Relaxed structures from a DFT study of interstitial H in amorphous In-Si oxide (In:Si = 14:1)

They can include metastable forms and reference structures, such as a clean host or a free molecule. Learned potentials proposed many of the starting structures, and made any amorphous part.

A periodic cell (HIn56O92Si4, charge -1), relaxed in r2SCAN:
153
Lattice="12.577 0 0 0 12.577 0 0 0 12.577" pbc="T T T"
In 11.004 0.455 0.038
O 5.996 6.413 0.017
Si 6.37 4.837 0.066
In 0.203 3.652 0.162
In 3.156 9.016 0.292
O 3.163 6.732 0.358
In 4.514 12.06 0.529
O 4.332 1.535 0.646
O 7.329 1.701 0.601
In 9.178 2.945 0.616
O 2.197 3.37 0.617
O 7.716 8.666 0.705
O 7.208 11.477 0.677
O 12.4 11.559 0.744
O 1.205 8.854 0.788
O 2.604 11.185 0.761
O 5.07 4.231 0.852
O 7.675 4.467 0.919
In 1.06 6.809 0.88
O 11.354 7.4 0.873
In 11.767 9.506 0.895
O 12.182 1.89 1.006
O 9.77 1.031 1.722
O 0.253 5.073 1.702
In 10.771 5.573 1.808
In 6.048 9.704 1.826
O 9.865 10.277 1.799
In 5.771 2.457 1.855
In 4.289 6.001 1.973
In 7.909 0.116 2.182
O 4.314 8.354 2.177
O 8.981 6.479 2.287
In 2.518 2.58 2.509
O 9.866 3.77 2.476
In 8.918 8.482 2.49
In 1.124 11.447 2.465
O 5.087 11.53 2.463
In 11.262 2.092 2.951
O 3.006 4.741 2.994
O 12.331 9.759 2.95
In 7.922 4.943 3.12
O 1.379 7.215 3.138
O 2.255 0.509 3.215
O 5.972 6.177 3.318
O 4.382 2.406 3.364
O 7.366 9.539 3.425
O 12.052 0.052 3.501
O 7.023 3.097 3.531
O 0.619 2.889 3.595
In 1.111 5.101 3.726
In 2.975 8.421 3.746
In 10.739 10.901 3.768
O 11.668 5.883 4.01
O 2.284 10.314 4.005
In 3.858 11.871 4.14
In 12.15 8.003 4.159
O 10.066 8.511 4.281
In 8.333 1.496 4.632
O 10.182 2.467 4.856
Si 5.577 6.485 4.895
O 9.181 11.808 4.909
In 0.777 0.968 4.955
O 4.005 7.028 4.967
In 5.335 2.995 5.086
O 8.625 5.537 5.051
O 4.911 0.787 5.282
O 5.103 10.529 5.265
In 7.299 10.505 5.255
O 5.816 5.038 5.637
In 10.648 4.984 5.579
O 11.789 10.447 5.614
O 6.486 7.572 5.701
H 5.515 0.283 5.847
O 1.743 5.239 5.804
O 0.901 8.111 5.799
In 8.794 7.587 5.861
O 2.32 12.203 5.854
O 1.792 2.502 6.006
In 1.303 10.333 6.145
O 7.174 2.368 6.235
O 11.959 0.661 6.502
O 12.216 3.879 6.535
Si 1.266 3.91 6.64
In 2.684 7.004 6.749
O 8.56 9.466 6.683
In 10.485 11.728 6.678
In 7.599 4.495 6.763
O 10.64 6.823 6.785
In 3.274 1.255 6.917
O 4.3 3.048 6.876
In 10.742 2.31 6.99
O 6.992 11.637 6.956
O 3.048 9.225 7.117
O 9.611 4.149 7.243
In 4.724 10.726 7.308
O 9.266 0.855 7.54
In 12.245 7.919 7.599
O 7.945 6.533 7.664
O 4.915 0.281 7.946
In 7.05 0.936 7.927
O 4.249 6.25 7.93
In 6.028 7.325 7.979
O 0.448 9.889 8.072
O 1.819 4.065 8.165
O 6.003 9.41 8.367
O 2.089 0.719 8.528
O 1.44 7.122 8.526
In 7.999 10.36 8.535
In 4.146 4.158 8.595
O 6.403 4.264 8.555
O 10.158 11.072 8.686
In 9.652 6.093 8.755
O 11.257 2.05 9.038
In 2.23 9.256 9.185
O 11.118 8.164 9.31
O 3.751 10.802 9.318
O 11.45 5.402 9.513
O 7.758 12.221 9.52
In 9.86 0.456 9.658
In 0.644 1.508 9.689
In 3.816 0.352 9.773
O 7.227 2.075 9.831
Si 7.238 3.696 9.838
O 8.741 4.272 9.805
In 1.081 5.314 9.755
In 11.672 10.183 9.836
O 4.247 2.449 9.92
O 5.933 7.278 10.097
In 10.724 3.651 10.391
O 3.2 4.912 10.431
In 5.348 9.865 10.443
O 7.563 9.608 10.61
O 12.032 12.484 10.643
O 0.449 3.38 10.681
O 3.511 8.519 10.742
O 0.99 9.994 10.729
O 9.19 6.775 10.773
In 4.209 6.574 11.046
O 5.311 12.195 11.136
O 2.236 0.874 11.223
O 6.42 4.225 11.157
In 11.168 7.19 11.236
In 7.248 0.442 11.428
O 9.877 2.005 11.407
O 0.503 6.332 11.49
In 7.477 7.578 11.469
O 9.348 12.135 11.623
In 3.43 2.804 11.729
O 10.691 9.462 11.655
In 1.253 11.723 11.779
In 8.78 10.277 12.32
O 10.721 4.413 12.46
O 5.019 9.881 12.547

A periodic cell (HIn56O92Si4, charge -1), relaxed in HSE06:
153
Lattice="12.577 0 0 0 12.577 0 0 0 12.577" pbc="T T T"
In 11.004 0.453 0.042
Si 6.391 4.836 0.057
In 0.204 3.638 0.173
In 3.161 9.015 0.303
O 3.173 6.73 0.36
In 4.499 12.056 0.531
O 7.332 1.698 0.608
In 9.187 2.94 0.619
O 2.19 3.31 0.625
O 4.359 1.527 0.661
O 7.725 8.67 0.704
O 7.231 11.472 0.704
In 1.061 6.804 0.848
O 11.359 7.392 0.845
O 1.204 8.839 0.751
O 2.596 11.18 0.766
O 12.401 11.555 0.755
O 5.098 4.245 0.86
O 7.694 4.47 0.91
In 11.771 9.497 0.902
O 12.157 1.895 1.009
O 9.774 1.034 1.718
O 0.249 5.084 1.682
In 10.768 5.574 1.783
In 6.054 9.718 1.821
O 9.882 10.248 1.817
In 5.779 2.476 1.858
In 4.29 5.989 1.969
In 7.921 0.133 2.178
O 4.312 8.358 2.17
O 8.996 6.487 2.298
In 2.517 2.587 2.537
O 9.877 3.776 2.466
In 8.905 8.487 2.511
In 1.125 11.452 2.474
O 5.061 11.513 2.456
In 11.259 2.089 2.955
O 2.977 4.758 2.964
O 12.342 9.755 2.953
In 7.934 4.953 3.119
O 1.366 7.221 3.127
O 2.262 0.504 3.223
O 5.957 6.175 3.32
O 4.39 2.46 3.359
O 7.355 9.544 3.432
O 12.062 0.05 3.502
O 7.027 3.12 3.523
O 0.619 2.891 3.586
In 1.098 5.108 3.713
In 2.964 8.405 3.721
In 10.757 10.896 3.777
O 11.672 5.884 4.016
O 2.3 10.299 4.006
In 3.855 11.855 4.144
In 12.15 7.998 4.155
O 10.07 8.49 4.294
In 8.307 1.522 4.604
O 10.165 2.426 4.84
Si 5.566 6.478 4.896
O 9.198 11.767 4.919
In 0.772 0.961 4.96
O 3.997 7.035 4.963
In 5.323 2.993 5.1
O 8.629 5.545 5.053
O 4.865 0.801 5.273
In 7.32 10.514 5.267
O 5.131 10.578 5.292
O 5.812 5.025 5.624
In 10.651 5.019 5.594
O 11.802 10.483 5.619
O 6.478 7.548 5.71
H 5.462 0.303 5.843
O 1.735 5.237 5.791
O 0.882 8.11 5.801
In 8.791 7.581 5.878
O 2.295 12.198 5.859
O 1.777 2.5 6.007
In 1.302 10.32 6.147
O 7.165 2.364 6.225
O 11.947 0.688 6.491
O 12.204 3.884 6.515
Si 1.254 3.913 6.629
O 8.52 9.438 6.702
In 10.495 11.756 6.676
In 7.588 4.497 6.755
O 10.632 6.827 6.816
In 2.686 7.002 6.75
In 3.254 1.254 6.921
O 4.282 3.042 6.886
In 10.732 2.321 6.986
O 7.028 11.637 6.976
O 3.046 9.23 7.125
O 9.598 4.146 7.217
In 4.734 10.723 7.32
O 9.277 0.866 7.557
In 12.255 7.909 7.611
O 7.936 6.517 7.673
O 4.913 0.277 7.93
In 7.068 0.928 7.925
O 4.269 6.249 7.899
In 6.031 7.334 7.979
O 0.455 9.872 8.067
O 1.797 4.077 8.153
O 6.009 9.414 8.369
O 2.098 0.741 8.547
O 1.444 7.115 8.511
In 8 10.373 8.54
In 4.14 4.16 8.597
O 6.404 4.254 8.553
O 10.176 11.083 8.679
In 9.637 6.059 8.761
O 11.263 2.05 9.038
In 2.235 9.269 9.182
O 11.155 8.169 9.327
O 3.776 10.798 9.324
O 11.437 5.385 9.512
O 7.78 12.229 9.532
In 9.869 0.456 9.665
In 0.643 1.506 9.701
In 1.079 5.311 9.75
In 3.834 0.348 9.765
O 7.214 2.066 9.819
Si 7.239 3.683 9.83
O 8.744 4.251 9.795
In 11.673 10.176 9.83
O 4.215 2.455 9.934
O 5.914 7.33 10.104
In 10.731 3.638 10.398
O 3.201 4.953 10.392
In 5.346 9.834 10.445
O 7.564 9.618 10.616
O 0.454 3.371 10.693
O 0.991 10.035 10.696
O 12.037 12.511 10.666
O 9.188 6.791 10.755
O 3.492 8.524 10.751
In 4.205 6.586 11.045
O 2.254 0.837 11.225
O 6.439 4.21 11.156
In 11.166 7.194 11.225
O 5.313 12.215 11.155
In 7.252 0.437 11.434
O 9.874 2.004 11.409
O 0.495 6.333 11.468
In 7.483 7.591 11.461
O 9.35 12.136 11.635
O 10.7 9.478 11.662
In 3.417 2.732 11.75
In 1.244 11.718 11.794
In 8.789 10.278 12.33
O 10.728 4.396 12.459
O 5.016 9.886 12.544
O 6.02 6.408 12.561

A periodic cell (In56O92Si4), relaxed in r2SCAN:
152
Lattice="12.577 0 0 0 12.577 0 0 0 12.577" pbc="T T T"
In 11.049 0.462 0.108
In 0.2 3.704 0.14
Si 6.309 4.75 0.106
O 6.02 6.338 0.052
In 3.126 8.986 0.29
O 3.144 6.714 0.363
In 4.596 11.976 0.547
O 2.155 3.272 0.624
O 7.768 8.595 0.642
O 7.12 11.305 0.635
O 4.433 1.449 0.654
O 7.422 1.499 0.658
In 9.169 2.882 0.68
O 4.936 4.144 0.739
O 1.146 8.817 0.698
O 2.639 11.139 0.789
O 12.426 11.562 0.783
In 1.06 6.787 0.927
O 11.254 7.427 0.914
In 11.746 9.518 0.901
O 12.139 1.962 1.025
O 7.474 4.222 1.102
O 0.201 5.072 1.728
O 9.82 1.014 1.828
In 5.904 2.368 1.843
In 10.721 5.562 1.822
In 6.027 9.603 1.807
O 9.752 10.408 1.853
In 4.282 5.949 1.961
In 8.276 12.256 1.991
O 4.31 8.292 2.174
O 8.885 6.381 2.289
In 8.916 8.405 2.44
In 2.576 2.61 2.541
O 9.854 3.748 2.496
In 1.151 11.445 2.505
O 5.141 11.47 2.503
O 2.928 4.767 2.945
O 12.296 9.782 2.936
In 11.317 2.138 2.989
O 1.386 7.24 3.143
O 2.271 0.531 3.22
In 7.923 4.782 3.208
O 4.505 2.623 3.281
O 5.959 6.043 3.308
O 7.337 9.404 3.4
O 12.027 0.065 3.577
O 7.237 2.741 3.627
O 0.66 2.896 3.626
In 1.083 5.107 3.752
In 3.033 8.414 3.785
In 10.693 10.919 3.765
O 11.646 5.883 4.023
O 2.292 10.299 3.994
In 12.144 7.993 4.116
O 8.562 12.087 4.107
O 10.065 8.519 4.212
In 3.909 11.909 4.18
O 10.322 2.599 4.881
Si 5.569 6.377 4.885
In 0.853 0.992 4.962
In 8.512 1.514 4.973
O 4.004 6.951 4.967
O 8.615 5.505 5.075
In 5.348 2.811 5.151
O 5.024 10.395 5.247
In 7.154 10.512 5.158
O 4.762 0.795 5.345
O 5.827 4.925 5.609
In 10.643 4.947 5.582
O 11.695 10.482 5.569
O 6.476 7.475 5.684
O 1.739 5.254 5.821
In 8.761 7.589 5.822
O 0.843 8.13 5.788
O 2.265 12.145 5.876
O 1.854 2.53 6.013
In 1.329 10.281 6.111
O 7.172 2.397 6.382
O 8.569 9.531 6.524
O 12.161 0.732 6.631
O 12.245 3.902 6.601
Si 1.298 3.911 6.662
In 7.568 4.513 6.813
O 10.604 6.823 6.782
In 2.689 6.976 6.768
O 9.314 0.708 6.875
In 3.327 1.205 6.901
O 6.969 11.588 6.936
In 10.809 11.76 6.867
In 10.815 2.32 7.005
O 4.352 3.008 6.977
O 3.023 9.179 7.108
O 9.604 4.124 7.253
In 4.723 10.752 7.284
In 12.225 7.884 7.597
O 7.942 6.563 7.678
In 6.921 0.892 7.884
O 4.911 0.224 8.045
O 4.237 6.227 7.966
In 6.003 7.302 7.972
O 0.375 9.903 8.019
O 1.84 4.072 8.189
O 5.996 9.384 8.307
In 7.991 10.361 8.422
O 2.11 0.742 8.54
O 1.414 7.112 8.534
O 6.394 4.332 8.624
In 4.133 4.116 8.653
In 9.656 6.052 8.731
O 10.192 11.091 8.743
O 11.119 1.932 9.047
In 2.211 9.251 9.155
O 3.737 10.763 9.307
O 11.161 8.118 9.362
O 7.897 12.277 9.444
O 11.437 5.369 9.526
In 0.636 1.465 9.697
In 3.793 0.335 9.821
In 9.903 0.383 9.845
O 7.209 2.054 9.789
Si 7.252 3.674 9.838
O 8.759 4.227 9.776
In 1.056 5.285 9.759
In 11.681 10.117 9.868
O 4.294 2.425 10.008
O 5.862 7.333 10.128
In 10.693 3.615 10.416
In 5.319 9.768 10.397
O 3.163 4.882 10.461
O 7.569 9.565 10.49
O 0.351 3.322 10.652
O 9.178 6.737 10.748
O 3.433 8.485 10.734
O 1 10.024 10.697
O 12.003 12.483 10.705
In 4.149 6.557 11.045
O 5.343 12.124 11.112
O 2.22 0.851 11.244
O 6.533 4.158 11.218
In 11.145 7.098 11.272
In 7.212 0.457 11.377
In 7.453 7.489 11.444
O 9.867 1.971 11.469
O 0.445 6.16 11.581
O 10.677 9.46 11.675
In 3.516 2.798 11.825
In 1.285 11.7 11.818
O 9.303 12.121 11.772
In 8.719 10.186 12.168
O 10.648 4.411 12.472
O 5.014 9.784 12.516
